Computed values

Compound & System & Theory & Remark & Result \\
\hline
V at the Cu(111)/TaN(0001) coincidence interface with N-terminated WC-type TaN & area per solute 0.66 nm², supercell with 4:3 surface cells, rotation angle 30°, in-plane strains in TaN of -0.6% and -0.6% & r²SCAN & not checked against measurements; an idealized interface, with no sites tried inside the TaN; the two sides sheared, so it depends on the coverage; the fracture surfaces are metastable & free-surface segregation energy of a substitutional solute in bulk copper, segregated to the TaN fracture surface (negative if bound) -3.69 eV \\
Ar at the coincidence interface of Cu(111) with bcc Ta(110) & one solute atom per 0.78 nm², matched at 14:10 surface cells, rotated by 10.2°, Ta strained by 3.1% and -2.7% & r²SCAN & not checked against measurements; an idealized interface, with no sites tried inside the Ta; the conductor would break within itself first & ΔE_seg^s, bulk Cu substitutional site → Cu fracture surface (negative if segregation is favored) -6.03 eV \\
Fe solute atom at the [001] symmetric tilt Σ5 (310) grain boundary in face-centred cubic Cu & solute coverage of one atom per 0.81 nm² & r²SCAN & not checked against measurements & solute energy at the most stable free-surface site on either side of the fracture, relative to substitutional solution in bulk Cu (negative = segregates) -0.09 eV \\
interfacial Ti at coincident Cu(111)/W(110) & 1.11 nm² of interface per solute atom, supercell with 10:8 surface cells, rotation angle 5.3°, in-plane strains in W of -0.3% and -2.3% & r²SCAN & not checked against measurements; an idealized interface, with no sites tried inside the W; the conductor would break within itself first & free-surface segregation energy E_seg (substitutional site in bulk Cu → W fracture surface, negative if bound) -0.31 eV \\
In at the coherent Cu(111)–2 ML h-BN interface & area per solute 0.66 nm², supercell with 1:1 surface cells, rotation angle 0°, in-plane strains in BN of 0.7% and 0.7% & r2SCAN+rVV10 & not checked against measurements; an idealized interface, with no sites tried inside the BN; includes a transfer of charge that parted faces wouldn't have & free-surface segregation energy of a substitutional solute in bulk copper, segregated to the BN fracture surface (negative if bound) 1.86 eV \\